Computed values

ordered Ge1.5Si1.5N4 in #174, (0001) in-plane biaxial strain of +3% by PET-MAD-S 1.6+D3(BJ) (machine-learned potential) → strain energy 28.98 meV per atom, average in-plane normal stress (+ tensile, − compressive) 13.44 GPa
Hg4Zn4S7Se in #156, uniaxially strained by -4.5% along [0001], zero transverse strain by PW91 (remark: doubtful: it includes the strain energy of another functional's geometry) → strain energy 16.35 meV per atom
WSSe, sheet, uniaxial ΔL/L0 = +1% along the in-plane direction orthogonal to a shortest lattice vector by Stillinger-Weber (force field) → strain energy 1.141 meV per atom, σ2D (uniaxial, tensile positive) 1.222 N/m
W3Mo4 in Fmmm, +0.8% biaxial strain in the (001) plane by CHGNet 0.3.0 (machine-learned potential) → strain energy 1.579 meV per atom, average in-plane normal stress (+ tensile, − compressive) 1.926 GPa
Ni3Cu3Sn2 in Pmm2, -1.2% biaxial strain in the (001) plane by PET-OMat-S (machine-learned potential) → strain energy 2.093 meV per atom, average in-plane normal stress (+ tensile, − compressive) -2.151 GPa
W5Mo2 in #12, -2.4% biaxial (010) strain at constant perpendicular cell length by MACE-MPA-0 (machine-learned potential) → strain energy 51.22 meV per atom, average in-plane normal stress (+ tensile, − compressive) -23.29 GPa
ordered In0.75Ga0.25N in #156, (10-10) in-plane biaxial strain of +3.6% by GFN1-xTB (tight binding) → strain energy 17.87 meV per atom, average in-plane normal stress (+ tensile, − compressive) 4.765 GPa
CoNi3B2 in #42, under uniaxial strain of +1.5% in the [001] direction by PET-OMat-S (machine-learned potential) → strain energy 1.887 meV per atom, uniaxial stress σ (positive in tension) 4.658 GPa
In5AlN6 in #156, (0001) in-plane biaxial strain of +0.75% by GFN1-xTB (tight binding) → strain energy 0.776 meV per atom, average in-plane normal stress (+ tensile, − compressive) 0.985 GPa
ordered Ge0.5Si2.5N4 in #6, under uniaxial strain of -1.5% in the [010] direction by DFT (PBE) → strain energy 3.722 meV per atom, uniaxial stress σ (positive in tension) -7.187 GPa
NiAl2 in #12, (001) in-plane biaxial strain of -2.25% by PET-OMat-S (machine-learned potential) → strain energy 8.250 meV per atom, average in-plane normal stress (+ tensile, − compressive) -4.540 GPa
CdHg2Te3 in #5, uniaxially strained by +3% along [100], zero transverse strain by MACE-MPA-0 (machine-learned potential) → strain energy 3.714 meV per atom, uniaxial stress σ (positive in tension) 1.147 GPa
PbSeO3, sheet, biaxial strain ε∥ = +0.75% by PET-MAD-S 1.6 (machine-learned potential) → strain energy 0.346 meV per atom, average in-plane stress (tensile positive) 0.184 N/m
ZrSi2O6 in C222, -4.5% biaxial strain in the (100) plane by DFT (PBEsol) → strain energy 30.00 meV per atom, average in-plane normal stress (+ tensile, − compressive) -5.872 GPa
ZrVW in #74, (010) in-plane biaxial strain of +2.4% by PET-OMAD-S (machine-learned potential) → strain energy 10.64 meV per atom, average in-plane normal stress (+ tensile, − compressive) 4.073 GPa
In2GaAlO6 in #146, (0001) in-plane biaxial strain of -1.2% by SevenNet-l3i5 (machine-learned potential) → strain energy 3.929 meV per atom, average in-plane normal stress (+ tensile, − compressive) -4.718 GPa
AlH3 in #167, (10-10) in-plane biaxial strain of -1.5% by PET-OMAD-S (machine-learned potential) → strain energy 1.118 meV per atom, average in-plane normal stress (+ tensile, − compressive) -1.624 GPa
TiWO5 in Pmm2, -0.8% uniaxial strain along [010] by r2SCAN meta-GGA → strain energy 0.680 meV per atom, uniaxial stress σ (positive in tension) -1.843 GPa
ordered WGe0.25Si1.75 in #6, [100]–[010] shear strain: +1.8% by PET-OMat-S (machine-learned potential) → strain energy 2.051 meV per atom, shear component of the stress tensor 2.645 GPa
PdNi6Al in P4/mmm, -0.8% biaxial strain in the (001) plane by EAM (force field) → strain energy 0.708 meV per atom, average in-plane normal stress (+ tensile, − compressive) -1.196 GPa
Hf3Zr2TiN6 in #8, uniaxially strained by +1% along [100], zero transverse strain by MACE-MPA-0 (machine-learned potential) → strain energy 1.610 meV per atom, uniaxial stress σ (positive in tension) 4.366 GPa
InGa3TeSe3 in #156, under uniaxial strain of +3% in the [11-20] direction by r2SCAN+D4 → strain energy 5.507 meV per atom, uniaxial stress σ (positive in tension) 2.095 GPa
AlCu in #166, (10-10) in-plane biaxial strain of +0.8% by EAM (force field) → strain energy 1.076 meV per atom, average in-plane normal stress (+ tensile, − compressive) 1.633 GPa
CrTiCN in Cm, +2.4% biaxial strain in the (001) plane, other dimensions held by MACE-MPA-0 (machine-learned potential) → strain energy 14.98 meV per atom, average in-plane normal stress (+ tensile, − compressive) 10.96 GPa
Ga5AlN6 in Cm, +3% biaxial strain in the (100) plane by PET-MAD-S 1.6 (machine-learned potential) → strain energy 23.89 meV per atom, average in-plane normal stress (+ tensile, − compressive) 11.03 GPa
W4Mo3N7 in #187, (11-20) in-plane biaxial strain of +1.2% by CHGNet 0.3.0 (machine-learned potential) → strain energy 3.714 meV per atom, average in-plane normal stress (+ tensile, − compressive) 4.717 GPa
MoSeTe, sheet, uniaxial Δa/a0 = +3% at fixed transverse dimensions, with a the shortest lattice vector by Stillinger-Weber (force field) → strain energy 8.677 meV per atom, σ2D (uniaxial, tensile positive) 2.651 N/m
HfTaNbN3 in #44, under uniaxial strain of +2.4% in the [001] direction by PET-OMat-S (machine-learned potential) → strain energy 5.234 meV per atom, uniaxial stress σ (positive in tension) 6.037 GPa
MgAl3 in #65, (001) in-plane biaxial strain of -3% by DFT (PBE) (remark: doubtful) → strain energy 13.46 meV per atom
WTi3Se5TeS2 in #156, [1-100]–[0001] shear strain: +3% by vdW-DF (remark: doubtful: it includes the strain energy of another functional's geometry) → strain energy 0.530 meV per atom
Cd2ZnSe3 in P3m1, +1.5% biaxial strain in the (11-20) plane, other dimensions held by PET-OMAD-S (machine-learned potential) → strain energy 4.432 meV per atom, average in-plane normal stress (+ tensile, − compressive) 1.748 GPa
WZ AlAs, +3% biaxial (0001) strain at constant perpendicular cell length by MACE-MPA-0+D3(BJ) (machine-learned potential) → strain energy 25.23 meV per atom, average in-plane normal stress (+ tensile, − compressive) 5.502 GPa